## Ru(0001) (clean surface), surface Ru atom (bonded to 9 Ru, and to O of the adsorbate; level with the adsorbate-free surface's top heavy atom; one of 2 alike) beside the adsorbed product of the step OMe* → H2C=O* + H* (earlier: OMe is adsorbed alone), 0.99 nm⁻² coverage
r2SCAN on r2SCAN+rVV10 geometries results
remark: the product may have lower forms
Bader charge of Ru (ground state): 0.16 e
Bader charge of Ru (with the core hole, counting its charge): -0.13 e